{"formula": "ZrC", "sg": "#225", "case": "dissolved Ir, rich limits set by the pure elements or spontaneous vacancies, ignoring other compounds", "xc": "optB86b-vdW on r2SCAN geometries", "remark": "the same calculation in r2SCAN missed its lab check", "activation energy for C-vacancy-mediated diffusion at equilibrium under Zr-rich conditions, referenced to the most stable site [eV]": 2.43, "equilibrium activation energy for diffusion by the C vacancy mechanism, relative to its most stable site (C-rich limit) [eV]": 5.99}
{"formula": "TaC", "sg": "#225", "case": "dissolved Pd, rich limits set by the pure elements or spontaneous vacancies, ignoring other compounds", "xc": "optB86b-vdW on r2SCAN geometries", "remark": "the same calculation in r2SCAN missed its lab check", "activation energy for C-vacancy-mediated diffusion at equilibrium under Ta-rich conditions, referenced to the most stable site [eV]": 3.15, "equilibrium activation energy for diffusion by the C vacancy mechanism, relative to its most stable site (C-rich limit) [eV]": 4.35}
{"formula": "HfC", "sg": "#225", "case": "dissolved Pt, rich limits set by the pure elements or spontaneous vacancies, ignoring other compounds", "xc": "RPBE on r2SCAN geometries", "remark": "the same calculation in r2SCAN missed its lab check", "activation energy for C-vacancy-mediated diffusion at equilibrium under Hf-rich conditions, referenced to the most stable site [eV]": 3.47, "equilibrium activation energy for diffusion by the C vacancy mechanism, relative to its most stable site (C-rich limit) [eV]": 5.35}